DFT results

Rb2Cd5In3O10 (No. 6) was studied in DFT-r2SCAN, where its shear modulus equals 44 GPa and its Young's modulus equals 117 GPa.
CrVCl4 (C2/c) (element: V) was studied in PBEsol+U+V, where its mean U by linear response equals 5.39 eV, its mean V to the ligands by linear response equals 0.23 eV and its d share of the valence-band top by PBEsol+U+V equals 39 %.
Within r²SCAN+U, FeOCl (I41md) is found to have a formation energy of -1.25 eV per atom. In the lab, FeOCl (Pmmn) shows a formation enthalpy of -407.1 kJ/mol (298 K).
Within DFT-r2SCAN, AgCrSe2 (No. 186) is found to have a formation energy of -0.58 eV per atom.
Ra2SrWO6 (No. 87) was studied in TASK, where its computed excess of the least direct gap over the band gap in TASK equals 0.04 eV.
Within DFT-HSE06, scheelite-type AgTcO4 (No. 88) is found to have a computed least direct gap of 2.92 eV.
Within a fit to the RPA's screening (on r²SCAN's bands), Lu4O5S (No. 15) is found to have an inverse range of the screening of 1.45 Å⁻¹.
Within DFT-r2SCAN, NbTc2Al (No. 225) is found to have a density of 8.73 g/cm³, a cohesive energy of 6.05 eV/atom and a states at Fermi level of 0.895 per eV per atom.
cubic LaH3 was studied in mBJ, where its computed excess of the least direct gap over the band gap in mBJ equals 0.21 eV.
Within DFT-r2SCAN, LaF3 (Pnma) is found to have a magnetic moment of 0.00 μB per atom.
Within r²SCAN+D4, ZrNBr (No. 59) is found to have a formation energy of -1.92 eV per atom.
Within DFT-r2SCAN, PdCr2Te4 (No. 227) is found to have a volume of 25.7 Å³ per atom.
Within DFT-r2SCAN, Na2Br3Cl (No. 166) is found to have a formation energy of -1.26 eV per atom.
BaCuP (No. 194) was studied in r²SCAN+rVV10, where its shear modulus equals 42 GPa and its Young's modulus equals 104 GPa.
Within an optimally tuned hybrid (PBE-based), LiPbOCl (C2/m) is found to have a tuned share of exact exchange at short range of 43.4 % and a spread of the Wannier function that it's tuned on of 1.76 Å².
Within DFT-r2SCAN, MoSi (No. 62) (spin-paired calculation) is found to have a volume of 14.0 Å³ per atom.